DFT results

Within DFT-PBEsol, neutral V_Fe in intermetallic FeAl2 [Fd-3m] (Al-rich limit, 24-atom supercell) is found to have a formation energy of 0.35 eV.
The (100) surface of In3Al2N2P3 [Imm2] (5.6 Å film) was studied in DFT-HSE06, where its ionization potential equals 5.33 eV.
Within PET-OMAD-S (machine-learned potential), BaMoSbO6 [P312] is found to have a shear modulus (Hill average) of 27.83 GPa, a Young's modulus (Hill average) of 74.42 GPa, an elastic constant C11 of 161.6 GPa, an elastic constant C12 of 100.8 GPa, an elastic constant C13 of 40.84 GPa and an elastic constant C33 of 78.28 GPa.
Within DFT-r2SCAN, Si_P (site 1 of 4) in indium aluminum phosphide (InAl6P7) [I-4m2] (1 out of 14) is found to have a lattice constant a of 3.903 Å, a lattice constant c of 39.41 Å, a mean distance from the doped site to its 4 nearest neighbours of 2.452 Å and a change in volume per atom of 1.024 %.
Within MACE-MPA-0 (machine-learned potential), Se_O (next to 2 Ta) in strontium tantalum niobium oxide (Sr2TaNb4O9) [P4/mmm] (1 out of 18) is found to have a substitution energy of 3.69 eV.
Sn substituting for As in NaNiAsO4 [R-3] (1 in 6) was studied in DFT-HSE06, where its theoretical widest gap near the Fermi level equals 1.854 eV, its theoretical gap between filled and empty levels equals 1.854 eV, its net spin moment of the cell equals 11 μB and its largest spin moment on one atom equals 1.744 μB.
The (100) facet of Cs2CaCl2I2 [I4/mmm] (thickness t = 10.8 Å) was studied in DFT-PBEsol, where its surface energy equals 0.19 J/m2.
CuFeCoSnGe [Pmma] was studied in AM05, where its density of states within about 0.4 eV of the Fermi level equals 0.743 states/eV per atom, its spin polarisation near the Fermi level equals -18.65 % and its largest spin moment on one atom equals 1.371 μB.
Within DFT-r2SCAN, the (0001) surface of Pt7Pd2 [P-31m] (20.3 Å film) is found to have a surface energy of 1.58 J/m2.
A film with its surfaces parallel to the (010) planes of intermetallic CaPtGa2 (~10 Å thick, outermost Ca replaced by Sr) was studied in HISS, where its theoretical band gap equals 0.00 eV.
Within DFT-r2SCAN, TiTaIr2Co4 [Pmm2] is found to have a lattice constant a of 3.662 Å, a lattice constant b of 3.697 Å and a lattice constant c of 7.404 Å.
Within DFT-r2SCAN, the (010) surface of BaAgSbSe3 [P21/m] (6.3 Å film) is found to have an ionization potential of 4.61 eV.
As_O (next to 4 Sc) in scandium dioxide [C2/m] (1 out of 16) was studied in DFT-PBEsol, where its substitution energy equals 5.59 eV.
A nanosheet of digallium trisulfide [Cmc21] (number of layers: 1) was studied in rVV10, where its electron affinity equals 5.16 eV.
Within PET-OMat-S (machine-learned potential), the (100) surface of Mn2ZrGe2 [I4/mmm] (7.5 Å film) is found to have a surface energy of 1.79 J/m2.
La2FeCoSn2N2 [P-4m2] was studied in DFT-PBEsol, where its volume equals 17.7 Å³/atom.
hafnium vanadium nitride (Hf2VN3) [P-3m1] was studied in DFT-HSE06 (remark: doubtful), where its density of states within about 0.4 eV of the Fermi level equals 0.371 states/eV per atom.
ordered Zn0.4Cd0.2Hg0.4Se0.4Te0.6 [P1] was studied in DFT-PBEsol, where its volume equals 29.4 Å³/atom.
Within PET-OMat-S (machine-learned potential), Co_Fe (site 4 of 4) in intermetallic Fe15Ni [Pm-3m] (1 out of 30) is found to have a substitution energy of -0.10 eV.
Ir2CoNiRh2Al8 [Imm2] was studied in DFT-PBEsol, where its formation energy equals -0.76 eV/atom.
Ga_B in yttrium platinum boride (YPt6B2) [P-31m] (1 out of 6) was studied in PET-OMAD-S (machine-learned potential), where its substitution energy equals 1.63 eV.
Within DFT-HSE06, ordered SrAg2Te0.5S1.5 [Amm2] is found to have a theoretical band gap of 1.37 eV.
A neutral Au interstitial in Ba2Au3Zn4Ge [P-4m2] (30-atom cell) was studied in r²SCAN+SOC, where its density of states within about 0.4 eV of the Fermi level equals 0.397 states/eV per atom.
Within DFT-HSE06, Zn substituting for Li in CsLiHgSe2 [I-4m2] (1 in 5) (remark: doubtful: it includes the strain energy of another functional's geometry) is found to have a substitution energy of 2.20 eV.